Relaxed structures from a DFT study of Al on Zr's site near the interface of amorphous ZrO2 on amorphous Al2O3

They can include metastable forms and reference structures, such as a clean host or a free molecule. Learned potentials proposed many of the starting structures, and made any amorphous part.

A periodic cell (Al105O316Zr79, charge +2, net moment 1 μB), relaxed in HSE06:
500
Lattice="11 11 0 -11 11 0 0 0 23.5601" pbc="T T T"
O 0.694 4.458 0.067
Zr -0.01 6.502 0.08
Al 3.236 7.113 0.138
O 0.728 15.492 0.129
Zr 0.009 17.508 0.229
Zr 1.087 9.439 0.302
Zr 1.152 20.458 0.291
Zr -6.39 13.196 0.41
Zr 4.643 13.217 0.43
O -1.388 3.021 0.515
O -3.923 7.208 0.494
O 6.921 7.19 0.481
O -8.655 11.134 0.49
O 2.335 11.097 0.537
O -1.362 14.049 0.503
O 3.859 16.339 0.505
O 3.719 5.408 0.576
Zr 8.105 12.726 0.788
Zr -2.879 12.809 0.788
Zr -6.574 9.966 1.001
Zr 4.408 9.976 1.044
O -0.97 8.152 1.107
Zr -2.932 8.825 1.063
Zr 7.903 8.844 1.107
O -1.203 19.033 1.094
O 1.487 7.544 1.157
O -6.678 7.706 1.436
O -2.524 10.922 1.38
O 8.495 10.857 1.355
O 1.337 18.649 1.445
O 4.351 7.742 1.482
O -3.53 15.965 1.529
O 0.878 1.894 1.603
O -3.53 4.961 1.589
O 0.88 12.876 1.642
O -4.767 9.724 1.687
Zr 5.443 5.76 1.79
O 6.199 9.775 1.838
Zr -5.595 5.676 1.924
O -0.657 5.73 2.044
O -6.591 12.011 1.995
O 4.266 12.032 1.99
O -6.002 14.646 1.974
O 5.015 14.614 2.043
Zr 0.01 3.748 2.083
Zr 0.023 14.722 2.148
O -0.777 16.654 2.097
O 0.59 20.959 2.223
O 0.733 9.829 2.253
O 6.892 12.555 2.492
O -7.807 9.796 2.627
Zr 2.112 11.544 2.729
Zr -8.97 11.576 2.724
O -3.932 12.729 2.669
O 3.315 9.799 2.795
O 1.689 4.235 2.941
Zr 0.091 7.896 2.944
Zr -0.34 19.205 2.946
O -2.687 8.964 3.121
O 1.652 15.239 3.07
O 8.474 9.01 3.151
Zr -3.714 10.756 3.239
Zr 3.014 18.855 3.234
Zr -2.619 16.352 3.315
O -4.133 17.753 3.287
Zr -2.596 5.331 3.372
O -4.339 6.608 3.389
O 3.948 17.064 3.371
O 4.302 6.042 3.483
Zr 3.557 7.927 3.546
Zr 7.36 10.771 3.461
O -1.492 14.485 3.531
O -1.448 3.578 3.56
O 1.842 7.014 3.638
Zr 5.216 13.306 3.609
Zr -5.851 13.45 3.59
O 1.247 18.104 3.928
O 9.062 11.693 4.137
O -7.707 12.58 4.089
O -1.42 6.948 4.169
O 3.343 12.532 4.152
O 7.033 14.899 4.202
O -4.01 14.965 4.188
O -1.5 17.975 4.33
Zr 2.665 4.973 4.429
O -2.138 11.427 4.356
O 1.019 11.701 4.41
O -10.035 11.764 4.411
O 5.997 9.462 4.506
O -4.832 9.675 4.557
Zr 2.769 15.812 4.561
Zr -3.493 7.938 4.777
O 0.239 8.885 4.76
O 4.517 14.845 4.75
O -6.567 14.897 4.839
O -0.01 20.053 4.841
Zr 7.559 7.932 4.899
Zr -2.665 13.398 4.872
O 6.572 12.349 5.008
Zr 8.404 13.464 4.974
O -7.439 8.374 5.095
O -4.679 12.603 5.177
Zr -0.48 10.72 5.398
Zr 10.384 10.838 5.51
O 1.764 3.448 5.569
O -3.254 5.996 5.621
O 3.672 8.104 5.578
O 8.53 9.627 5.704
O 1.836 14.353 5.692
O -3.411 16.999 5.747
O -2.026 8.973 5.842
Zr 0.261 18.188 5.777
Zr -8.706 12.459 5.904
Zr 6.017 15.765 5.95
O 1.777 5.985 6.014
Zr 2.391 12.376 5.985
O -0.895 12.828 6.028
Zr -4.948 15.625 6.024
O 1.868 16.898 6.081
O -0.958 1.882 6.229
Zr -0.433 7.449 6.172
Zr -6.177 9.422 6.199
O -0.66 5.423 6.392
Zr 4.94 9.499 6.368
O -6.875 11.401 6.381
O 4.23 11.477 6.457
O -0.58 16.477 6.49
O 4.395 16.943 6.522
O -4.429 8.35 6.609
O -3.05 14.443 6.587
O -3.114 3.501 6.661
O 6.582 8.322 6.718
O -9.718 10.919 6.721
O 1.329 10.851 6.72
O 4.372 5.7 7.024
Zr 0.895 4.299 7.189
Zr -5.201 12.342 7.236
O 5.185 14.313 7.203
O -3.175 11.711 7.271
Zr 0.895 15.192 7.294
Zr 2.913 7.051 7.436
O 0.991 8.194 7.439
O -5.826 14.225 7.371
O 1.185 19.095 7.351
O -1.018 10.493 7.455
Zr -2.355 5.22 7.572
Zr -3.061 9.611 7.568
O 9.998 10.428 7.587
Zr 5.861 12.44 7.643
Zr -2.321 16.286 7.62
Zr 3.052 17.9 7.619
Zr 7.963 9.563 7.69
O 7.854 11.794 7.692
O 1.73 2.425 7.874
O -4.366 5.427 7.881
O -1.707 7.384 7.857
Zr -1.456 12.692 7.907
O 1.681 13.307 7.946
O -7.16 8.757 7.97
O -5.094 10.362 7.974
O -1.987 18.512 7.973
O 3.726 8.864 8.067
O 5.927 10.326 8.065
O -4.296 16.175 8.059
Zr -1.372 1.619 8.225
O -0.858 14.621 8.194
O -0.849 3.766 8.359
Zr 0.838 20.897 8.41
O 1.675 5.637 8.504
Zr 0.743 9.988 8.476
O 1.765 16.519 8.55
Zr -6.039 15.681 8.892
Zr 5.393 15.372 9.02
O 4.261 12.15 9.102
O -6.626 12.281 9.125
O -4.213 13.113 9.226
O 6.39 13.548 9.299
O 0.065 0.76 9.493
O -2.602 9.378 9.499
Zr -6.578 10.192 9.54
O -8.631 10.694 9.518
O -0.366 11.826 9.471
O -2.977 13.396 9.466
O 3.552 14.685 9.517
O 4.315 17.188 9.511
O -2.322 5.566 9.608
O 4.065 6.318 9.628
Zr 4.317 10.14 9.638
O -2.1 16.48 9.619
O 8.498 9.494 9.672
O 2.178 10.74 9.705
O 3.296 3.768 9.751
Zr -8.73 12.889 9.778
Zr 2.381 12.969 9.832
Zr -1.481 7.481 9.981
Zr -1.515 18.539 9.995
O 0.189 19.716 10.045
O -1.956 2.217 10.084
O 0.081 8.831 10.08
O -5.196 8.647 10.254
O 5.696 8.6 10.314
Zr 2.145 5.443 10.504
Zr 2.548 16.301 10.455
O 2.393 18.392 10.488
O 0.915 3.744 10.645
Zr -1.35 4.061 10.644
O 2.222 7.498 10.618
O 1.414 14.712 10.714
O -5.249 15.105 10.828
O 5.806 11.041 10.85
O -5.173 11.062 10.864
Zr -5.561 13.023 11.025
O -0.288 6.119 11.116
Zr 5.549 13.001 11.086
O 5.648 15.153 11.088
Al -1.57 15.628 11.076
Zr -6.504 7.461 11.201
Zr -3.676 9.735 11.206
Zr 4.362 7.47 11.318
Zr 7.27 9.703 11.258
O -0.523 17.108 11.332
Zr -0.801 0.856 11.446
O -7.386 9.308 11.397
Zr -0.759 11.864 11.435
O 3.556 9.368 11.482
O -7.402 12.768 11.519
O -2.52 7.934 11.602
O 3.631 12.816 11.555
O -0.902 14.018 11.563
O -2.688 18.843 11.584
Zr 1.486 9.008 11.729
Zr 1.554 19.896 11.695
O 1.262 1.43 11.751
O -2.755 11.566 11.807
O 1.182 12.468 11.797
O 8.242 11.407 11.947
O -0.805 2.747 12.244
O -2.712 4.508 12.151
O -4.788 6.666 12.231
Al -4.428 4.931 12.292
O 3.22 5.855 12.26
O 6.043 6.608 12.281
Al 0.774 14.283 12.289
O -2.854 15.676 12.253
Al -4.593 15.874 12.267
O 3.354 16.894 12.272
O -0.068 21.087 12.308
Al 0.891 3.196 12.374
O -0.162 10.151 12.36
O -4.646 13.223 12.848
Al -0.221 6.299 12.91
O 6.419 13.128 12.912
Al -8.333 12.226 12.954
Al 2.65 12.311 12.964
Al -3.399 7.43 13.139
O 1.092 7.509 13.144
Al -0.257 17.333 13.057
Al -3.521 18.387 13.143
O 1.162 18.446 13.124
O 0.659 4.794 13.234
O 6.955 9.143 13.211
O -3.942 9.203 13.168
O 0.444 15.733 13.333
O -8.921 10.459 13.434
O 2.025 10.528 13.443
Al -2.927 12.516 13.406
Al 8.084 12.375 13.507
O 2.157 2.885 13.591
O 2.044 13.926 13.572
O -1.886 6.363 13.692
O -1.114 12.025 13.697
O -6.802 11.679 13.823
O 9.811 11.77 13.846
O -1.96 17.464 13.823
Al 2.717 6.565 13.851
O 4.153 11.71 13.863
Al 2.837 17.561 13.865
O -4.367 4.678 14.039
O -7.364 8.208 14.044
O 3.582 8.201 14.012
O -4.495 15.655 14.05
Al -2.584 4.586 14.142
Al 0.258 10.784 14.099
Al 0.275 21.678 14.084
Al -2.706 15.688 14.172
Al -5.426 12.607 14.347
O -2.345 13.964 14.342
O -2.368 2.847 14.437
Al -7.413 10.042 14.433
Al 3.538 10.058 14.425
Al 5.58 12.566 14.388
O -3.97 11.583 14.607
O 4.304 5.905 14.719
O 6.988 11.502 14.707
O 4.404 16.918 14.717
Al -4.138 9.815 14.818
Al 1.474 4.067 14.872
O 6.714 7.337 14.93
O -4.198 7.362 14.885
Al 6.819 9.739 14.869
Al 1.439 15.052 14.889
O 0.82 1.174 15.115
Al -0.813 2.117 15.098
Al -0.835 13.207 15.119
Al -6.034 7.597 15.177
Al 4.88 7.573 15.187
O 0.767 12.208 15.193
O 1.887 5.815 15.279
Al -5.676 15.649 15.336
Al 5.428 15.654 15.309
O 1.938 16.794 15.256
O 5.128 9.526 15.412
O -5.799 9.556 15.392
O -0.298 9.707 15.379
O -0.236 20.626 15.408
O -0.213 3.826 15.508
O 5.214 13.872 15.535
O -5.832 13.849 15.552
O -0.21 14.83 15.631
O -2.834 9.239 15.85
O 8.178 9.183 15.85
O -2.59 5.223 15.969
O 2.978 10.744 15.97
O -7.96 10.766 15.966
O -2.635 16.226 15.997
Al -2.818 7.357 16.091
Al -2.826 18.308 16.067
O 2.347 3.171 16.188
Al -8.84 12.309 16.242
O 2.36 14.162 16.189
Al 2.146 12.308 16.271
O -1.052 7.123 16.375
O -1.541 12.252 16.419
O -1.052 18.079 16.418
O 9.566 12.203 16.485
Al -0.811 5.19 16.616
Al 9.289 10.405 16.559
Al -1.733 10.453 16.566
Al 0.016 8.506 16.659
Al -0.82 16.201 16.677
Al 0.024 19.452 16.703
O -6.637 7.464 16.83
O 4.303 7.433 16.855
Al 2.162 6.24 17.01
Al 2.173 17.216 17.003
O -5.221 15.913 17.078
O 5.847 15.905 17.062
Al -6.672 10.301 17.193
Al 4.317 10.291 17.16
O 1.579 7.934 17.318
O 5.218 11.759 17.338
Al -5.565 13.431 17.319
Al 5.46 13.424 17.296
O 1.603 18.906 17.338
O -5.761 11.761 17.415
Al -3.375 4.644 17.509
O 7.204 13.839 17.545
O -3.828 13.886 17.543
Al -3.44 15.706 17.536
O 0.634 5.514 17.566
O 0.654 16.523 17.604
O -3.644 7.175 17.679
Al -2.586 12.677 17.745
O -3.658 18.124 17.683
O -0.662 9.752 17.804
O -3.012 10.988 17.839
O 7.994 10.953 17.839
Al 8.458 12.637 17.75
O -0.674 20.688 17.83
O -8.573 12.522 17.947
Al 2.479 3.37 17.972
Al -5.376 7.649 18.003
Al 5.603 7.631 18.001
O 2.433 12.524 17.97
Al 2.509 14.364 17.974
O -1.486 4.333 18.094
O 3.123 5.188 18.07
O -1.483 15.392 18.149
O 3.157 16.188 18.055
O -5.46 9.374 18.229
O 5.545 9.364 18.182
O -8.048 10.046 18.408
O 2.977 10.059 18.414
Al 4.823 4.993 18.64
O -6.672 14.171 18.582
O 4.359 14.167 18.559
Al 4.864 15.98 18.608
Al 2.112 8.649 18.864
Al -4.096 10.212 18.935
Al 6.894 10.186 18.931
Al 2.101 19.634 18.884
O 1.106 3.537 19.13
Al 0.081 5.046 19.24
O 1.145 14.549 19.157
O -1.9 2.009 19.319
O -3.42 5.102 19.257
O -5.701 6.577 19.339
O -1.93 13.056 19.303
Al 0.101 16.036 19.275
O -3.447 16.111 19.288
O 5.273 6.588 19.364
Al -2.989 6.931 19.442
Al -0.334 10.383 19.425
Al -8.369 11.485 19.446
Al -0.35 21.344 19.443
Al 2.655 11.483 19.469
Al -3.023 17.924 19.485
O -1.259 6.779 19.631
O -3.31 8.822 19.704
O 7.613 8.779 19.733
O -10.192 11.601 19.747
O -1.296 17.827 19.732
Al -2.237 3.792 19.759
O 0.64 8.97 19.809
O 0.831 11.62 19.776
Al -2.243 14.826 19.777
O 0.645 19.947 19.86
O 1.095 6.208 20.19
O 2.996 7.907 20.172
O 3.004 18.885 20.181
O -4.331 11.413 20.282
O 6.652 11.382 20.285
O 1.067 17.199 20.283
Al 0.933 2.286 20.364
Al 0.977 13.299 20.395
O -5.714 15.416 20.438
O 5.3 15.407 20.421
O -8.311 12.979 20.469
O 2.727 12.986 20.479
Al -0.013 7.534 20.571
O 9.396 10.717 20.595
O -1.59 10.786 20.566
Al -7.084 14.195 20.573
Al 3.94 14.207 20.591
O -0.794 4.181 20.726
Al 8.225 12.228 20.705
Al -2.773 12.274 20.706
O -0.79 15.184 20.746
Al -0.029 18.538 20.669
O -7.294 10.617 20.759
O 3.697 10.605 20.798
Al 2.666 6.295 21.014
O -3.223 14.023 21.048
O 7.784 13.986 21.027
Al 2.657 17.291 21.045
Al -5.253 6.037 21.11
Al 5.664 6.051 21.175
O -3.727 6.939 21.16
O -3.766 17.902 21.23
O 2.948 4.511 21.344
Al -7.044 8.874 21.335
Al 7.19 8.643 21.442
Al -3.761 8.67 21.404
Al 3.927 8.835 21.395
Al -5.76 11.267 21.425
O 2.952 15.521 21.373
Al 5.234 11.246 21.461
O -5.353 9.345 21.647
O -5.992 13.203 21.592
O 5.019 13.206 21.619
O 5.616 9.336 21.711
Al -4.682 14.434 21.83
Al 6.348 14.424 21.835
O -6.633 6.924 21.885
O 4.282 6.934 21.933
O 0.402 2.355 22.075
O 0.451 13.398 22.104
O -0.004 8.048 22.271
Al -1.52 10.624 22.314
Al 9.452 10.564 22.357
O 0.076 19.06 22.384
Al -0.7 3.79 22.53
O -4.623 5.039 22.545
O -2.558 12.019 22.481
O 8.417 11.974 22.477
Al -0.661 14.832 22.548
O 8.321 9.236 22.645
O -2.63 9.281 22.608
O -4.692 16.024 22.602
O 1.931 6.331 22.665
O 2.019 17.379 22.778
O -1.639 5.424 22.917
O -1.604 16.483 22.933
O -7.847 8.865 23.039
O 0.026 10.943 23.048
O 0.025 21.893 23.044
Al 2.474 4.533 23.109
O 3.098 8.884 23.076
Al 2.502 15.523 23.143
O -5.935 11.316 23.201
O 5.103 11.325 23.252
Al 1.272 1.513 23.435
O 2.756 2.761 23.423
Al -3.29 16.72 23.436
Al -3.285 5.662 23.498
Al 1.275 12.5 23.472
O -4.46 13.656 23.498
O 6.566 13.691 23.501
O 2.771 13.752 23.458
Al 3.537 18.053 23.513

A periodic cell (Al105O316Zr79, charge +1), relaxed in HSE06:
500
Lattice="11 11 0 -11 11 0 0 0 23.5601" pbc="T T T"
O 0.714 4.492 0.095
O 0.729 15.506 0.132
Zr 0.018 6.515 0.183
Zr 0.024 17.531 0.205
Zr 1.129 9.471 0.302
Zr 1.11 20.467 0.342
Zr 4.638 13.218 0.446
O -1.392 3.051 0.511
O 3.868 5.359 0.522
O -4.039 7.158 0.496
O 6.982 7.183 0.531
O -8.685 11.133 0.499
O 2.329 11.133 0.508
Zr -6.382 13.232 0.452
O -1.382 14.06 0.514
O 3.866 16.36 0.495
Zr -2.892 12.795 0.793
Zr 8.096 12.761 0.775
O -1.159 8.089 1.011
Zr -3.071 8.818 1
Zr -6.594 9.988 1.017
O -1.105 19.141 1.044
Zr 7.951 8.86 1.074
Zr 4.422 9.999 1.072
O -2.53 10.901 1.331
O 1.324 7.639 1.42
O -6.681 7.724 1.436
O 8.498 10.893 1.362
O 4.322 7.717 1.489
O 1.363 18.619 1.478
O 0.848 1.893 1.623
O -3.555 4.935 1.593
O 0.877 12.927 1.631
O -3.544 15.942 1.594
O -4.785 9.737 1.739
O 6.222 9.755 1.8
Zr -5.592 5.719 1.924
Zr 5.433 5.739 1.936
O -6.67 12.024 2
O 4.29 12.011 1.998
O 5.005 14.618 2.025
Zr -0.032 3.745 2.126
O -0.779 5.692 2.07
O -6 14.635 2.068
O -0.783 16.732 2.101
O 0.575 9.956 2.199
Zr 0.024 14.771 2.161
O 0.59 20.941 2.249
O 6.902 12.591 2.485
O -7.826 9.802 2.616
O -4.026 12.636 2.608
O 3.186 9.789 2.709
Zr -8.977 11.575 2.742
Zr 2.047 11.589 2.749
Zr -0.305 8.144 2.89
O 1.665 4.224 2.954
Zr -0.336 19.117 2.968
O -2.528 8.951 3.055
O 8.48 8.956 3.118
O 1.633 15.272 3.09
Zr 3.003 18.85 3.227
Zr 3.076 7.854 3.346
Zr -3.61 10.733 3.294
Zr -2.641 5.322 3.393
O 3.998 6.052 3.422
O -4.294 6.666 3.354
Zr 7.382 10.796 3.398
Zr -2.626 16.334 3.385
O 3.961 17.078 3.38
O -4.263 17.661 3.385
O -1.469 3.549 3.596
Zr -5.814 13.356 3.633
Zr 5.199 13.351 3.623
O -1.47 14.544 3.581
O 1.305 7.013 3.904
O 1.287 17.989 3.998
O -7.7 12.586 4.123
O 3.298 12.584 4.116
O -2.033 11.598 4.239
O 9.037 11.627 4.226
O -3.983 14.928 4.225
O 6.997 14.902 4.211
O -1.467 6.971 4.272
O -1.507 17.945 4.337
O -10.015 11.714 4.44
O 0.986 11.727 4.436
Zr 2.709 4.771 4.488
O -4.826 9.649 4.51
O 6.146 9.586 4.525
Zr 2.717 15.885 4.615
O 4.463 14.892 4.73
Zr -3.427 7.944 4.84
O 0.094 9.016 4.757
O -6.508 14.875 4.833
O 0.053 20.005 4.816
Zr 7.555 7.929 4.907
O -7.446 8.424 5.041
O 6.539 12.407 5.021
Zr -2.635 13.439 4.962
Zr 8.384 13.455 5.028
O 3.584 8.255 5.23
O -4.597 12.565 5.22
Zr -0.585 10.763 5.506
Zr 10.41 10.784 5.544
O 1.72 3.348 5.606
O -3.298 5.974 5.614
Zr 0.282 7.161 5.734
O -2.311 9.405 5.724
O 1.803 14.38 5.691
O 8.662 9.447 5.776
O -3.37 16.973 5.762
Zr 0.264 18.162 5.84
Zr -8.669 12.378 5.956
Zr 2.355 12.384 5.965
Zr 5.947 15.794 5.97
O 1.923 5.878 6.072
Zr -4.929 15.641 6.07
Zr -6.163 9.386 6.183
Zr 4.875 9.465 6.214
O -0.944 12.83 6.177
O 1.847 16.881 6.237
O -0.909 1.851 6.252
O 4.19 11.419 6.335
O -0.577 5.457 6.449
O -6.826 11.384 6.398
O -0.597 16.45 6.535
O -4.471 8.271 6.597
O 4.338 16.929 6.581
O -3.025 3.517 6.67
O 6.529 8.281 6.656
O -9.682 10.838 6.73
O 1.313 10.842 6.735
O -3.073 14.467 6.669
O 4.437 5.71 6.96
O 5.139 14.279 7.146
Zr 0.873 4.172 7.267
O -5.881 14.205 7.339
O 1.111 8.065 7.353
Zr -5.161 12.317 7.362
Zr 0.896 15.155 7.364
O 1.111 19.057 7.447
Zr -2.373 5.327 7.53
O -1.021 10.414 7.543
O -3.186 11.72 7.474
Zr -3.054 9.484 7.632
O 10.001 10.44 7.626
O 7.837 11.752 7.582
Zr 5.816 12.38 7.563
Zr 3.019 6.905 7.667
Zr 7.905 9.544 7.669
Zr -2.313 16.277 7.685
Zr 3.007 17.852 7.831
O 1.79 2.344 7.894
O -4.371 5.354 7.881
O -2.017 7.54 7.935
O 1.733 13.301 7.928
O -7.204 8.749 7.965
O 3.769 8.769 7.993
O -5.091 10.289 7.997
O 5.901 10.282 7.969
O -2.033 18.445 8.013
Zr -1.513 12.686 8.075
O -4.304 16.192 8.118
Zr -1.422 1.597 8.215
O -0.86 14.622 8.296
O -0.827 3.723 8.37
Zr 0.764 9.847 8.401
O 1.656 5.539 8.542
Zr 0.833 20.895 8.453
O 1.746 16.388 8.724
O 4.184 11.972 8.954
Zr 5.287 15.322 8.988
Zr -5.942 15.471 8.969
O -6.598 12.216 9.132
O 6.352 13.447 9.206
O -4.31 13.393 9.301
O 4.321 17.138 9.408
O 0.089 0.801 9.497
O 4.107 6.196 9.547
O -0.285 11.82 9.486
O -2.272 5.553 9.569
O -2.531 9.503 9.636
O 8.445 9.491 9.644
Zr -6.58 10.097 9.551
Zr 4.333 10.076 9.594
O 2.148 10.54 9.746
O -8.643 10.619 9.665
O -2.93 13.609 9.651
O -2.089 16.44 9.731
O 3.256 3.729 9.764
Zr -8.711 12.853 9.829
Zr 2.343 12.864 9.839
O 3.802 14.245 9.753
Zr -1.54 7.5 9.96
O 0.088 8.752 10.038
Zr -1.546 18.558 9.993
O -1.964 2.208 10.09
O 0.111 19.838 10.065
O -5.185 8.562 10.205
O 2.35 18.482 10.207
O 5.745 8.555 10.26
O 2.286 7.453 10.447
Zr 2.144 5.385 10.528
Zr -1.335 4.063 10.621
O 0.897 3.719 10.657
O 1.471 14.647 10.666
Al -2.127 14.981 10.745
O 5.811 11.053 10.759
Zr 1.69 16.657 10.809
O -5.245 10.95 10.938
Zr 5.368 13.045 10.945
O -5.375 15.086 10.958
O 5.783 15.159 10.997
O -0.285 6.098 11.102
Zr -6.5 7.27 11.067
Zr -5.46 12.915 11.053
O -0.19 17.4 11.136
Zr 4.419 7.396 11.228
Zr -3.72 9.659 11.233
Zr 7.247 9.743 11.243
Zr -0.801 0.876 11.436
O -7.354 9.139 11.432
Zr -0.802 11.691 11.413
O 3.616 9.244 11.493
O 3.548 12.428 11.528
O -7.35 12.751 11.516
O -0.969 13.862 11.513
O -2.588 7.86 11.604
Zr 1.533 8.97 11.612
O -2.65 18.87 11.614
Zr 1.566 19.99 11.642
O 1.286 1.44 11.77
O -2.802 11.51 11.841
O 1.09 12.393 11.838
O 8.25 11.404 11.939
O -2.651 4.531 12.168
O 3.246 5.881 12.247
O -4.825 6.616 12.232
Al 0.716 14.192 12.188
O -2.94 15.51 12.193
O 3.199 17.004 12.213
O -0.801 2.738 12.258
Al -4.375 4.89 12.267
O 6.065 6.591 12.288
Al -4.659 15.848 12.338
O -0.041 21.13 12.319
Al 0.891 3.187 12.39
O -0.154 10.025 12.354
O 6.328 13.136 12.821
Al -0.219 6.301 12.881
O -4.617 13.177 12.896
Al -0.302 17.372 12.923
Al -8.291 12.248 12.955
Al 2.576 12.23 12.984
O 0.541 15.816 13.021
O 1.137 7.478 13.066
Al -3.529 18.399 13.131
O 1.153 18.49 13.06
O 0.674 4.796 13.23
Al -3.437 7.391 13.158
O 6.916 9.148 13.197
O -3.931 9.164 13.22
O 2.024 10.447 13.428
O -8.9 10.488 13.426
Al -2.916 12.441 13.43
Al 8.041 12.409 13.46
O 2.007 13.913 13.503
O 2.183 2.903 13.596
O -1.873 6.381 13.722
O -1.127 11.914 13.708
O -1.955 17.363 13.69
Al 2.719 6.584 13.84
O -6.778 11.675 13.837
O 9.78 11.775 13.857
Al 2.796 17.625 13.855
O -4.345 4.69 14.026
O 4.068 11.735 13.966
Al -2.562 4.604 14.147
O 3.568 8.188 14.09
Al 0.265 10.696 14.074
O -4.484 15.617 14.093
Al -2.69 15.624 14.124
Al 0.275 21.713 14.075
O -7.443 8.235 14.171
Al 5.533 12.604 14.321
O -2.31 13.907 14.32
O -2.393 2.858 14.421
Al -5.404 12.583 14.382
Al 3.52 10.024 14.451
Al -7.422 10.055 14.454
O 4.32 5.877 14.72
O -3.96 11.55 14.667
O 6.947 11.544 14.659
O 4.384 16.919 14.66
Al 6.804 9.788 14.841
Al 1.5 15.032 14.827
Al 1.47 4.09 14.868
O -4.228 7.342 14.918
O 6.742 7.316 14.912
Al -4.137 9.78 14.858
O 0.814 1.204 15.103
Al -0.836 2.133 15.074
O 0.811 12.171 15.121
Al -0.791 13.16 15.069
Al -6.071 7.591 15.193
Al 4.893 7.556 15.189
O 1.914 16.785 15.208
O 1.889 5.837 15.28
Al 5.432 15.677 15.28
O 5.141 9.525 15.424
O -5.806 9.557 15.435
O -0.285 9.678 15.403
Al -5.676 15.622 15.366
O -0.229 20.651 15.397
O -0.228 3.85 15.497
O 5.214 13.896 15.508
O -0.188 14.86 15.461
O -5.827 13.811 15.602
O 8.169 9.218 15.818
O -2.822 9.214 15.881
O -2.59 5.235 15.98
O 2.94 10.668 16.004
O -7.945 10.823 15.976
O -2.614 16.204 15.956
Al -2.815 7.336 16.095
Al -2.839 18.348 16.071
O 2.332 3.202 16.197
Al -8.854 12.347 16.241
Al 2.163 12.27 16.241
O 2.358 14.136 16.151
O -1.048 7.114 16.413
O -1.463 12.253 16.427
O -1.066 18.096 16.359
Al 9.288 10.438 16.532
O 9.576 12.235 16.485
Al -0.805 5.201 16.635
Al -1.715 10.445 16.569
Al -0.82 16.189 16.599
Al 0.02 8.494 16.696
Al 0.013 19.467 16.683
O -6.671 7.408 16.839
O 4.32 7.419 16.857
Al 2.175 6.248 17.014
O 5.831 15.922 17.045
Al 2.168 17.22 16.966
O -5.192 15.909 17.086
Al -6.68 10.309 17.203
Al 4.311 10.282 17.169
O 5.191 11.766 17.332
Al 5.456 13.429 17.264
O 1.588 18.908 17.322
O 1.586 7.932 17.356
Al -5.543 13.401 17.366
Al -3.396 4.678 17.516
O -5.721 11.727 17.542
O -3.805 13.868 17.55
O 7.195 13.865 17.537
Al -3.404 15.68 17.512
O 0.635 16.519 17.545
O 0.649 5.521 17.589
O -3.654 7.15 17.68
Al -2.526 12.692 17.736
Al 8.457 12.67 17.737
O -3.649 18.152 17.671
O -0.658 9.748 17.826
O -3.002 11.014 17.814
O 7.978 10.989 17.798
O -0.69 20.706 17.811
O -8.57 12.543 17.947
O 2.409 12.513 17.944
Al 2.494 14.351 17.945
Al 2.483 3.388 17.983
Al -5.393 7.621 17.996
Al 5.613 7.641 17.999
O 3.127 16.169 18.015
O -1.48 4.363 18.112
O 3.135 5.197 18.077
O -1.487 15.355 18.085
O -5.49 9.342 18.211
O 5.544 9.37 18.194
O -8.065 10.06 18.403
O 2.981 10.055 18.449
O 4.344 14.164 18.527
Al 4.838 4.995 18.636
O -6.663 14.177 18.583
Al 4.83 15.972 18.583
Al 2.105 8.654 18.899
Al 6.901 10.215 18.905
Al -4.153 10.267 18.872
Al 2.097 19.638 18.87
O 1.117 14.554 19.118
O 1.115 3.556 19.152
Al 0.094 16.061 19.236
O -1.894 2.031 19.304
O -3.421 5.123 19.269
Al 0.086 5.06 19.265
O -5.745 6.56 19.327
O -1.886 13.044 19.308
O -3.418 16.121 19.264
O 5.289 6.593 19.351
Al -2.985 6.963 19.436
Al -0.343 10.382 19.449
Al -8.368 11.504 19.447
Al -2.984 17.943 19.446
Al -0.349 21.365 19.423
Al 2.637 11.501 19.463
O -3.338 8.871 19.645
O -1.259 6.822 19.672
O 7.682 8.825 19.679
O -10.189 11.619 19.748
O -1.251 17.796 19.66
Al -2.24 3.811 19.76
O 0.818 11.629 19.775
Al -2.233 14.818 19.763
O 0.632 19.957 19.828
O 0.639 8.974 19.85
O 2.993 7.91 20.212
O 1.097 17.206 20.236
O 2.994 18.916 20.185
O 1.081 6.206 20.272
O -4.341 11.418 20.278
O 6.66 11.403 20.263
Al 0.936 2.3 20.381
Al 0.944 13.32 20.377
O -5.719 15.429 20.432
O 5.284 15.402 20.405
O -8.308 13.002 20.472
O 2.7 13.013 20.453
Al -0.015 7.548 20.638
O -1.594 10.776 20.592
O 9.404 10.752 20.578
Al -7.086 14.22 20.597
Al 3.923 14.216 20.589
Al -0.011 18.533 20.631
O -0.802 4.196 20.738
Al 8.229 12.25 20.69
Al -2.771 12.262 20.695
O -0.789 15.198 20.736
O -7.302 10.646 20.76
O 3.689 10.645 20.805
O -3.236 14.006 21.004
O 7.77 13.991 21.004
Al 2.67 17.308 21.039
Al -5.254 6.042 21.089
Al 5.746 6.054 21.127
Al 2.662 6.307 21.061
O -3.759 6.993 21.119
O -3.729 17.959 21.158
Al -3.794 8.724 21.335
Al -7.067 8.905 21.346
O 2.943 4.535 21.385
Al 7.223 8.689 21.378
Al 3.941 8.897 21.372
Al -5.769 11.295 21.44
O 2.944 15.534 21.369
Al 5.242 11.278 21.451
O 5.639 9.361 21.64
O -5.992 13.226 21.604
O 5.008 13.205 21.598
O -5.378 9.377 21.66
Al -4.663 14.438 21.831
Al 6.335 14.427 21.809
O -6.636 6.93 21.874
O 4.368 6.937 21.907
O 0.412 2.383 22.093
O 0.438 13.411 22.099
O 0.081 8.056 22.34
Al -1.543 10.626 22.349
Al 9.459 10.595 22.336
O 0.071 19.039 22.338
Al -0.683 3.833 22.546
O -4.578 5.043 22.494
O -2.575 12.033 22.477
O 8.418 11.997 22.466
O -4.584 16.046 22.533
O -2.678 9.284 22.578
O 8.33 9.265 22.612
Al -0.668 14.842 22.558
O 2.027 6.392 22.787
O 2.019 17.393 22.768
O -1.616 5.471 22.938
O -7.857 8.879 23.047
O 0.026 10.93 23.04
O -1.598 16.484 22.954
O 0.017 21.905 23.044
O 3.168 8.878 23.081
Al 2.508 15.541 23.144
Al 2.502 4.545 23.159
O 5.105 11.322 23.242
O -5.933 11.351 23.224
O 2.776 13.77 23.45
Al 1.262 1.522 23.46
O 2.757 2.771 23.46
Al -3.281 5.65 23.515
Al 3.535 7.077 23.549
Al 1.278 12.531 23.466
O -4.459 13.697 23.508
O 6.549 13.697 23.477
Al -3.271 16.682 23.519
Al 3.539 18.073 23.509
